With r²SCAN, we obtain for ZnTe (F-43m) with Ga on 6.25% of the Zn sites (1.1×10²¹ cm⁻³) (periodic array of neutral dopants, at the undoped r2SCAN+rVV10 lattice, no spin-orbit coupling) (remark: not checked against measurements; its carriers are neither clearly free nor bound) a calculated mean energy of the majority-spin Ga s level in the gap above the valence band edge of 1.59 eV, a calculated lowest energy of the majority-spin Ga s-like state in the forbidden gap, measured from the valence-band maximum of 1.33 eV, a calculated upper edge of the majority-spin gallium s level in the band gap above the valence-band maximum of 1.68 eV, an occupancy of the majority-spin in-gap Ga s level of 96 % and a fraction on the gallium atom of the majority-spin Ga s level in the gap of 30 %.